First-principles data

r2SCAN meta-GGA run on TiSSe (Pc) finished: E_f = -1.15 eV/atom
DFT-LDA run on Fe3C2 (Cmcm) finished: N(E) within ~0.2 eV of EF = 0.664 states/eV per atom, near-EF spin polarization = -51.77 %, maximum atom-resolved spin moment = 1.588 μ_B
r2SCAN meta-GGA run on LaCdAg3Si2 (Amm2) (remark: doubtful: the k-mesh, or the interpolation on it, may be too coarse) finished: N(E) within ~0.2 eV of EF = 0.300 states/eV per atom
r2SCAN meta-GGA run on BaTl2O4 (Cmcm), +1.5% axial strain in the [001] direction finished: longest Ba–X distance (X = first-shell neighbor) = 3.031 angstrom, strain averaged over the two transverse directions = -0.597 %
optPBE-vdW run on HgP2 (R3m) finished: electron band mass = 0.28 m_0
r2SCAN meta-GGA run on HfW3C2N2 (R-3m) finished: E_f = -0.16 eV/atom
r2SCAN meta-GGA run on PtCuNi2Al4 (Amm2) finished: crystal density = 7.914 g/cm^3, mean nearest-neighbor separation = 2.522 angstrom, cell length a = 2.979 angstrom, unit cell dimension b = 5.865 angstrom, length of lattice vector c = 11.63 angstrom, mean distance between the copper site and the 8 closest atoms = 2.555 angstrom
optB86b-vdW run on Sc5RuAg4 (P4/mmm) (remark: doubtful: it includes the strain energy of another functional's geometry) finished: E_f = -0.38 eV/atom